{"formula": "amorphous In-Ga-Zn oxide (In:Ga:Zn = 10:1:1)", "case": "O atom (bonded to 3 In; 3.65 Å from the defect) at an O vacancy with one H 2.6 Å away (charge -1; as H on metal; the missing O was bonded to 3 In; the metals nearest to the vacant site are In at 1.9 Å, In at 2.2 Å, In at 2.3 Å, In at 2.9 Å and Zn at 3.2 Å)", "xc": "LAK on r²SCAN geometries", "remark": "such values missed their lab check; a learned potential made the glass; it may ionize in a larger cell; metals trap two of the electrons, and in HSE06 such forms are almost never as stable as charge +1", "electric quadrupole coupling constant C_Q of the O-17 nucleus [MHz]": 3.25}
{"formula": "amorphous In-Zn oxide (In:Zn = 1:2)", "case": "O atom (bonded to 3 In and 1 Zn at 2.13 to 2.33 Å), defect-free, quenched sample 7", "xc": "LAK on r²SCAN geometries", "remark": "such values missed their lab check; a learned potential made the glass", "electric quadrupole coupling constant C_Q of the O-17 nucleus [MHz]": -2.76}
{"formula": "a-InZnO (In:Zn = 1:5)", "case": "O atom (bonded to 4 Zn at 1.96 to 2.04 Å) (the higher in coupling of 2 such), no defects, quench #5", "xc": "LAK on r²SCAN geometries", "remark": "such values missed their lab check; a learned potential made the glass", "electric quadrupole coupling constant C_Q of the O-17 nucleus [MHz]": -2.47}
{"formula": "a-InZnO (In:Zn = 2:1)", "case": "O atom (bonded to 4 In; 3.10 Å from the defect) at interstitial H (charge -1; as a hydroxyl; nearest metals In at 2.4 Å, In at 2.6 Å, Zn at 2.7 Å, Zn at 2.7 Å and In at 2.8 Å)", "xc": "r2SCAN meta-GGA", "remark": "such values missed their lab check; a learned potential made the glass; it may ionize in a larger cell; metals trap two of the electrons, and in HSE06 such forms are almost never as stable as charge +1; the sign means little, as η is near 1", "electric quadrupole coupling constant C_Q of the O-17 nucleus [MHz]": -2.28, "ηQ": 0.92}
{"formula": "non-crystalline In–Ga–Zn oxide with [In]:[Ga]:[Zn] = 1:4:1", "case": "O atom (neighbours Ga at 1.81 Å (which has 4 O), Zn at 1.99 Å (4 O), In at 2.26 Å (5 O); 2.53 Å from the defect) at an O vacancy holding two H (charge 0; as two H on metals; the missing O was bonded to 1 In, 1 Ga and 1 Zn; nearest metals Zn at 2.1 Å, Ga at 2.2 Å, In at 2.6 Å, Ga at 2.8 Å and Zn at 3.1 Å)", "xc": "HSE06 on r²SCAN geometries", "remark": "such values missed their lab check; a learned potential made the glass", "electric quadrupole coupling constant C_Q of the O-17 nucleus [MHz]": 4.05, "ηQ": 0.57}
{"formula": "a-GaZnO (Ga:Zn = 1:5)", "case": "O atom (bonded to 2 Ga and 1 Zn at 1.82 to 2.00 Å), no defects, quench #7", "xc": "r²SCAN with semicore states", "remark": "such values missed their lab check; a learned potential made the glass", "electric quadrupole coupling constant C_Q of the O-17 nucleus [MHz]": 4.75}
{"formula": "a-InGaO (In:Ga = 1:5)", "case": "O atom (bonded to 1 In and 2 Ga; 2.34 Å from the defect) at an O vacancy holding two H (charge +2; as one H on metal and a hydroxyl; the missing O was bonded to 1 In and 2 Ga; nearest metals Ga at 1.8 Å, Ga at 1.9 Å, In at 2.3 Å, Ga at 3.1 Å and Ga at 3.3 Å)", "xc": "LAK on r²SCAN geometries", "remark": "such values missed their lab check; a learned potential made the glass", "electric quadrupole coupling constant C_Q of the O-17 nucleus [MHz]": 5.25}
{"formula": "non-crystalline In–Ga–Zn oxide with [In]:[Ga]:[Zn] = 1:2:1", "case": "O atom (bonded to 1 In and 2 Ga at 1.86 to 2.21 Å), no defects, quench #6", "xc": "r²SCAN with semicore states", "remark": "such values missed their lab check; a learned potential made the glass", "electric quadrupole coupling constant C_Q of the O-17 nucleus [MHz]": 4.48}
{"formula": "non-crystalline In–Ga–Zn oxide with [In]:[Ga]:[Zn] = 5:1:3", "case": "O atom (bonded to 2 In and 2 Zn at 1.97 to 2.09 Å), no defects, quench #5", "xc": "LAK on r²SCAN geometries", "remark": "such values missed their lab check; a learned potential made the glass; the sign means little, as η is near 1", "electric quadrupole coupling constant C_Q of the O-17 nucleus [MHz]": 2.28}
{"formula": "non-crystalline In–Ga–Zn oxide with [In]:[Ga]:[Zn] = 2:3:1", "case": "O atom (bonded to 3 Ga; 3.16 Å from the defect) at an O vacancy (charge +2; the missing O was bonded to 1 In and 2 Ga; nearest metals In at 2.0 Å, Ga at 2.3 Å, Ga at 2.5 Å, Ga at 3.5 Å and Ga at 3.7 Å)", "xc": "HSE06 on r²SCAN geometries", "remark": "such values missed their lab check; a learned potential made the glass; includes a lasting rearrangement of the glass", "electric quadrupole coupling constant C_Q of the O-17 nucleus [MHz]": 5.43}
{"formula": "a-GaZnO (Ga:Zn = 1:1)", "case": "O atom (bonded to 1 Ga and 2 Zn at 1.82 to 1.92 Å), no defects, quench #4", "xc": "LAK on r²SCAN geometries", "remark": "such values missed their lab check; a learned potential made the glass", "electric quadrupole coupling constant C_Q of the O-17 nucleus [MHz]": 4.71}
{"formula": "non-crystalline In–Ga–Zn oxide with [In]:[Ga]:[Zn] = 2:1:3", "case": "O atom (bonded to 4 Zn; 2.43 Å from the defect) at an O vacancy holding two H (charge 0; as two H on metals; the missing O was bonded to 2 In and 2 Zn; nearest metals In at 2.2 Å, In at 2.2 Å, Zn at 2.4 Å, Zn at 3.1 Å and Zn at 3.1 Å)", "xc": "r2SCAN meta-GGA", "remark": "such values missed their lab check; a learned potential made the glass", "electric quadrupole coupling constant C_Q of the O-17 nucleus [MHz]": 2.70, "ηQ": 0.17}
{"formula": "amorphous Ga-Zn oxide (Ga:Zn = 2:1)", "case": "O atom (bonded to 2 Ga and 1 Zn; 1.62 Å from the defect) at interstitial H (charge +1; as a hydroxyl; nearest metals Ga at 2.4 Å, Zn at 2.5 Å, Zn at 2.6 Å, Ga at 2.7 Å and Ga at 3.0 Å)", "xc": "HSE06 on r²SCAN geometries", "remark": "such values missed their lab check; a learned potential made the glass; includes a lasting rearrangement of the glass", "electric quadrupole coupling constant C_Q of the O-17 nucleus [MHz]": 4.09}
{"formula": "non-crystalline In–Ga–Zn oxide with [In]:[Ga]:[Zn] = 5:1:6", "case": "O atom (bonded to 2 In, 1 Ga and 1 Zn at 1.86 to 2.35 Å), no defects, quench #5", "xc": "r²SCAN with semicore states", "remark": "such values missed their lab check; a learned potential made the glass", "electric quadrupole coupling constant C_Q of the O-17 nucleus [MHz]": 2.73}
{"formula": "amorphous In-Ga-Zn oxide (In:Ga:Zn = 3:1:1)", "case": "O atom (bonded to 2 In and 1 Zn at 1.91 to 2.12 Å), defect-free, quenched sample 6", "xc": "r²SCAN with semicore states", "remark": "such values missed their lab check; a learned potential made the glass", "electric quadrupole coupling constant C_Q of the O-17 nucleus [MHz]": 4.27}
{"formula": "a-InGaO (In:Ga = 1:2)", "case": "O atom (bonded to 1 In and 2 Ga; 3.06 Å from the defect) at an O vacancy (charge 0; the missing O was bonded to 2 In and 1 Ga; nearest metals In at 1.6 Å, Ga at 1.8 Å, In at 2.7 Å, Ga at 3.0 Å and Ga at 3.3 Å)", "xc": "r2SCAN meta-GGA", "remark": "such values missed their lab check; a learned potential made the glass", "electric quadrupole coupling constant C_Q of the O-17 nucleus [MHz]": 4.47, "ηQ": 0.76}
{"formula": "amorphous Ga-Zn oxide (Ga:Zn = 5:1)", "case": "O atom (bonded to 3 Ga; 3.97 Å from the defect) at interstitial H (charge -1; as H on metal; nearest metals Ga at 1.5 Å, Zn at 2.0 Å, Ga at 3.0 Å, Ga at 3.3 Å and Ga at 3.3 Å)", "xc": "HSE06 on r²SCAN geometries", "remark": "such values missed their lab check; a learned potential made the glass; usually not the lowest form at this charge; includes a lasting rearrangement of the glass", "electric quadrupole coupling constant C_Q of the O-17 nucleus [MHz]": 5.54}
{"formula": "a-InGaO (In:Ga = 3:1)", "case": "O atom (bonded to 4 In at 2.10 to 2.44 Å), no defects, quench #7", "xc": "r²SCAN with semicore states", "remark": "such values missed their lab check; a learned potential made the glass", "electric quadrupole coupling constant C_Q of the O-17 nucleus [MHz]": 2.85}
{"formula": "a-InZnO (In:Zn = 5:1)", "case": "O atom (bonded to 3 In and 1 Zn at 2.04 to 2.34 Å), no defects, quench #5", "xc": "r²SCAN with semicore states", "remark": "such values missed their lab check; a learned potential made the glass; the sign means little, as η is near 1", "electric quadrupole coupling constant C_Q of the O-17 nucleus [MHz]": 2.54}
{"formula": "amorphous In-Ga-Zn oxide (In:Ga:Zn = 3:2:1)", "case": "O atom (bonded to 2 In and 2 Zn; to 3 In and 2 Zn without the defect; 2.60 Å from the defect) at an O vacancy (charge 0; the missing O was bonded to 1 In, 1 Ga and 1 Zn; nearest metals Zn at 1.6 Å, Ga at 1.6 Å, In at 2.2 Å, Ga at 3.2 Å and Ga at 3.7 Å)", "xc": "LAK on r²SCAN geometries", "remark": "such values missed their lab check; a learned potential made the glass", "electric quadrupole coupling constant C_Q of the O-17 nucleus [MHz]": 1.62}
{"formula": "non-crystalline In–Ga–Zn oxide with [In]:[Ga]:[Zn] = 1:3:6", "case": "O atom (bonded to 1 In, 2 Ga and 1 Zn; 2.99 Å from the defect) at an O vacancy holding two H (charge 0; as two H on metals; the missing O was bonded to 3 In and 1 Zn; nearest metals Zn at 2.3 Å, In at 2.3 Å, In at 2.4 Å, In at 2.5 Å and In at 3.0 Å)", "xc": "LAK on r²SCAN geometries", "remark": "such values missed their lab check; a learned potential made the glass", "electric quadrupole coupling constant C_Q of the O-17 nucleus [MHz]": -1.95}
{"formula": "a-InGaZnO₄ (low density, 5.24 g/cc)", "case": "O atom (bonded to 2 In and 1 Zn; 2.90 Å from the defect) at an O vacancy with one H 2.5 Å away (charge -1; as H on metal; the missing O was bonded to 2 In and 2 Zn; the metals nearest to the vacant site are In at 1.7 Å, Zn at 1.8 Å, In at 2.1 Å, Zn at 2.3 Å and Ga at 3.4 Å)", "xc": "HSE06 on r²SCAN geometries", "remark": "such values missed their lab check; a learned potential made the glass; it may ionize in a larger cell; metals trap two of the electrons, and in HSE06 such forms are almost never as stable as charge +1", "electric quadrupole coupling constant C_Q of the O-17 nucleus [MHz]": 6.15}
{"formula": "amorphous Ga-Zn oxide (Ga:Zn = 1:2)", "case": "O atom (bonded to 1 Ga and 2 Zn at 1.83 to 1.90 Å), defect-free, quenched sample 6", "xc": "r²SCAN with semicore states", "remark": "such values missed their lab check; a learned potential made the glass", "electric quadrupole coupling constant C_Q of the O-17 nucleus [MHz]": 4.46}
{"formula": "amorphous In-Zn oxide (In:Zn = 1:1)", "case": "O atom (bonded to 1 In and 2 Zn at 1.93 to 2.07 Å), defect-free, quenched sample 7", "xc": "LAK on r²SCAN geometries", "remark": "such values missed their lab check; a learned potential made the glass", "electric quadrupole coupling constant C_Q of the O-17 nucleus [MHz]": 4.90}